{"compound": "Mo(110) (clean surface)", "system": "reaction Ta(NMe2)5 → TaC8H23N4* + C2H6N* + H* (in which further bonds part too; Ta(NMe2)5 = pentakis(dimethylamido)tantalum), lateral cell area: 1.12 nm²", "method": "r²SCAN+rVV10", "remark": "not checked against measurements; other bonds change too", "reaction energy (from the separated reactants to the adsorbed products, with the surface annealed) [eV]": -4.78}
{"compound": "conversion of adsorbed NH3 and adsorbed chlorine into adsorbed NH2 and adsorbed HCl on Co/Si-terminated CoSi2(110)", "method": "rev-vdW-DF2", "remark": "not checked against measurements", "reaction energy (each species adsorbed separately) [eV]": 0.82}
{"compound": "β-Si3N4(0001) with 6.0 OH and 6.0 NH per nm²", "system": "reaction O-H* + MoCp2H2 → O-MoH2(C5H5)* + CpH (MoCp2H2 = bis(cyclopentadienyl)dihydridomolybdenum), 1.50 nm² cell", "method": "HSE06-D3(BJ)//r²SCAN+rVV10", "remark": "not checked against measurements; the slab has a lower form", "reaction energy (from the separated reactants to the adsorbed products) [eV]": 0.06, "reaction energy (from the separated reactants to the separated products) [eV]": 1.07, "desorption energy of the gaseous product [eV]": 1.01}
{"compound": "IrI3* dissociation to IrI2* + I* on Si-terminated IrSi(011) (cell axes ordered b < a < c)", "method": "r²SCAN+rVV10//rev-vdW-DF2", "remark": "this method puts whole depositions too far uphill", "reaction energy (each species adsorbed separately) [eV]": -0.46}
{"compound": "amorphous HfSiO4", "system": "reaction Hf-O + NH3 → Hf-NH2 + H-O of one molecule with one Hf-O bond, mean over 3 typical bonds", "method": "PBE0-D3(BJ) on r²SCAN+rVV10 geometries", "remark": "the same calculation in r2SCAN+rVV10 missed its lab check on reaction energies; a learned potential made the glass; the search is unsure in glasses with a metal; at some sites the attacked bond doesn't fully break", "reaction energy (from the free gas and the empty glass, negative if favourable) [eV]": 0.78}
{"compound": "RuH(PF2)(PF3)* → Ru(PF2)(PF3)* + H* on Ru(0001)", "method": "optB88-vdW//rev-vdW-DF2", "remark": "this method puts whole depositions too far uphill", "reaction energy (each species adsorbed separately) [eV]": -0.15}
{"compound": "elementary step Al(N(CH3)2)Cl* → AlCl* + N(CH3)2* over γ-TiAl(110) with Al termination", "method": "rev-vdW-DF2", "remark": "this method puts whole depositions too far uphill", "reaction energy (each species adsorbed separately) [eV]": 0.41}
{"compound": "cleavage of nitrogen from surface-bound CCN, with C2 and N both staying adsorbed, on RuAl(100) terminated by aluminum", "method": "RPBE//rev-vdW-DF2", "remark": "not checked against measurements", "reaction energy (each species adsorbed separately) [eV]": 0.57}
{"compound": "SiHCl3* → SiHCl2* + Cl* on Rh(211)", "method": "RPBE//rev-vdW-DF2", "remark": "not checked against measurements", "reaction energy (each species adsorbed separately) [eV]": -1.77}
{"compound": "dissociation of adsorbed NH into adsorbed H and N on Al/Rh-terminated RhAl(110)", "method": "RPBE//rev-vdW-DF2", "remark": "not checked against measurements", "reaction energy (each species adsorbed separately) [eV]": 0.78}
{"compound": "Co(0001) (clean surface)", "system": "reaction HfI4 → HfI3* + I*, lateral cell area: 0.84 nm²", "method": "rev-vdW-DF2//r²SCAN+rVV10", "remark": "not checked against measurements", "reaction energy (from the separated reactants to the adsorbed products, with the surface annealed) [eV]": -3.89}
{"compound": "reaction Ti(cyclo[CCHCHCHCH])Cl3* → TiCl3* + cyclo[CCHCHCHCH]* on Si-terminated TiSi(210) (axes b < c < a)", "method": "r²SCAN+rVV10//rev-vdW-DF2", "remark": "this method puts whole depositions too far uphill; a bond is so stretched that an adsorbate may be little more than its pieces", "reaction energy (each species adsorbed separately) [eV]": -0.13}
{"compound": "hydroxylated m-ZrO2(-111) slab carrying 4.5 bridging OH per nm²", "system": "reaction C6H11* + H2O → C6H12O + H* at a full inhibitor layer of 3-hexyne (bound by hexyne + H* → C6H11*; 3.0 per nm²), lateral cell area: 1.33 nm²", "method": "rev-vdW-DF2//r²SCAN+rVV10", "remark": "r2SCAN+rVV10 missed its lab check on layers' densities and losses", "reaction energy (from the separated reactants to the adsorbed products) [eV]": -0.24, "reaction energy (from the separated reactants to the separated products) [eV]": 0.45, "desorption energy of the gaseous product [eV]": 0.69}
{"compound": "amorphous HfO2 surface bearing 6.7 OH groups per nm²", "system": "reaction HCOOH → O2CH* + H* (by O-H scission), lateral cell area: 1.19 nm²", "method": "optB88-vdW//r²SCAN+rVV10", "remark": "not checked against measurements; one patch of a glass that a learned potential made; other bonds change too", "reaction energy (from the separated reactants to the adsorbed products) [eV]": -1.38}
{"compound": "fluorinated α-Al2O3(0001) with 15.3 F/nm²", "system": "ligand transfer F* + Si(CH3)3(NMe2) → NMe2* + SiF(CH3)3, which hands NMe2 to a top Al atom (originally bonded to 3 O and 3 F), lateral cell area of 1.37 nm²", "method": "rev-vdW-DF2//r²SCAN+rVV10", "remark": "not checked against measurements; a surface atom is also pulled from its site", "reaction energy (from the separated reactants to the adsorbed products, before desorption) [eV]": 1.33}
{"compound": "CH2NH2(a) → CHNH2(a) + H(a) step on the C49-TiSi2(021) slab terminated by Si (bulk cell with a < c < b)", "method": "r²SCAN+rVV10//rev-vdW-DF2", "remark": "not checked against measurements", "reaction energy (each species adsorbed separately) [eV]": 0.48}
{"compound": "a-SiO2 (4.1 Si-CH3/nm²)", "system": "reaction Mo(CO)6 → MoC6O6(CH3)* (in which the surface's Si-C bond parts, with what it took from the surface in brackets), lateral cell area: 1.45 nm²", "method": "optB88-vdW//r²SCAN+rVV10", "remark": "not checked against measurements; may include the release of crowding strain; one patch of a glass that a learned potential made; the slab may have a lower form", "reaction energy (from the separated reactants to the adsorbed products) [eV]": -0.07}
{"compound": "splitting of adsorbed SiClI into adsorbed SiI and one chlorine adatom on the silicon-terminated (10-11) plane of hexagonal MoSi2", "method": "r²SCAN+rVV10//rev-vdW-DF2", "remark": "not checked against measurements; the surface itself rearranges", "reaction energy (each species adsorbed separately) [eV]": -0.52}
{"compound": "CN(a) → C(a) + N(a) step on an Al3Ti(110) slab with Al termination", "method": "optB88-vdW//rev-vdW-DF2", "remark": "not checked against measurements", "reaction energy (each species adsorbed separately) [eV]": -0.50}
{"compound": "CH3NH* → CH3* + NH* on Si-terminated PtSi(011) (b < a < c)", "method": "r²SCAN+rVV10//rev-vdW-DF2", "remark": "not checked against measurements; the surface itself rearranges", "reaction energy (each species adsorbed separately) [eV]": -0.15}
{"compound": "cleavage of chlorine from surface-bound SiClI, with SiI and Cl both staying adsorbed, on NiSi2(111) terminated by silicon", "method": "RPBE//rev-vdW-DF2", "remark": "not checked against measurements", "reaction energy (each species adsorbed separately) [eV]": -0.27}
{"compound": "clean Ir(111) slab", "system": "etch step HBr(g) → Br (on 3 Ir) + H (on 1 Ir) (HBr breaking its H-Br bond), lateral cell area of 1.02 nm²", "method": "rev-vdW-DF2//r²SCAN+rVV10", "remark": "not checked against measurements", "reaction energy (from the separated reactants to the product) [eV]": -1.57}
{"compound": "Si0.25Ge0.75(001)-(2×1) at the Si in-plane lattice parameter (ε = −3.0%), otherwise clean", "system": "reaction H* + H* → H2(g) (recombinative desorption) at neighbouring atoms of two dimers in one row (Si-H and Si-H), 2.36 nm² slab cell", "method": "HSE06-D3(BJ)//r²SCAN+rVV10", "remark": "not checked against measurements; a state with two lone dangling bonds may have a lower, spin-polarized form; one random arrangement of the alloy", "reaction energy (to the separated products) [eV]": 1.67, "reaction energy (to the adsorbed products, before desorption) [eV]": 1.57, "desorption energy of the gaseous product [eV]": 0.10}
{"compound": "Cl-covered Ge(001)-2×1", "system": "reaction SiCl2(g) + Cl* → SiCl3* (insertion in a surface bond) at a surface Sn atom next to Ge, 2.56 nm² cell", "method": "r²SCAN+rVV10", "remark": "not checked against measurements", "reaction energy (from the separated reactants to the product) [eV]": -2.20}
{"compound": "clean (10-10) surface of AlN", "system": "reaction Mg (adatom) + Al (top layer) → Mg (top layer) + Al (adatom) (an adatom's exchange into the top layer), 1.23 nm² slab cell", "method": "HSE06-D3(BJ)//r²SCAN+rVV10", "remark": "not checked against measurements", "reaction energy [eV]": 0.18}
{"compound": "reaction Ru(OH)* → Ru* + OH* on Ru/Si-terminated CsCl-type RuSi(110)", "method": "r²SCAN+rVV10//rev-vdW-DF2", "remark": "this method puts whole depositions too far uphill", "reaction energy (each species adsorbed separately) [eV]": 0.28}
{"compound": "*HCO → *CH + *O on the Al/Ni-terminated NiAl(110) facet", "method": "r²SCAN+rVV10//rev-vdW-DF2", "remark": "not checked against measurements", "reaction energy (each species adsorbed separately) [eV]": -1.12}
{"compound": "formation of CHC* and H* from CH2C* on the Mo/N-terminated β-Mo2N(001) slab", "method": "optB88-vdW//rev-vdW-DF2", "remark": "not checked against measurements", "reaction energy (each species adsorbed separately) [eV]": 0.46}
{"compound": "clean (110) surface of InP", "system": "reaction Zn (adatom) + In (top layer) → Zn (top layer) + In (adatom) (an adatom's exchange into the top layer), 1.47 nm² slab cell", "method": "rev-vdW-DF2//r²SCAN+rVV10", "remark": "not checked against measurements", "reaction energy [eV]": -0.42}
{"compound": "Cu(111) (clean surface)", "system": "reaction HfCp(OMe)3 → Hf(OMe)3* + C5H5* (HfCp(OMe)3 = (cyclopentadienyl)trimethoxohafnium), lateral cell area: 0.88 nm²", "method": "rev-vdW-DF2//r²SCAN+rVV10", "remark": "not checked against measurements", "reaction energy (from the separated reactants to the adsorbed products) [eV]": -1.14}
{"compound": "*Ti(NH2)Cl4 → *Ti(NH2)Cl3 + *Cl on the N/Ti-terminated TiN(100) facet", "method": "rev-vdW-DF2", "remark": "this method puts whole depositions too far uphill", "reaction energy (each species adsorbed separately) [eV]": -0.72}
{"compound": "amorphous Al2SiO5", "system": "reaction Al-O + H2O → Al-OH + H-O of one molecule with one Al-O bond, at one 1.7 Å bond picked for a low transition state and for a low product, with the attacked Al bonded to 4 O, and the leaving O to 2 Al at an angle of 126° to the bond", "method": "r²SCAN+rVV10", "remark": "this method missed its lab check on reaction energies; a learned potential made the glass; other bonds change too; the search is unsure in glasses with a metal; the attacked bond doesn't fully break", "reaction energy (from the free gas and the empty glass, negative if favourable) [eV]": -1.88}